Calculated properties

orthorhombic F2NaTl (space group Cmcm, orthorhombic) (spin polarisation off) was studied in DFT-r2SCAN, where its density equals 4.73 g/cm³ and its cohesive energy equals 3.52 eV/atom.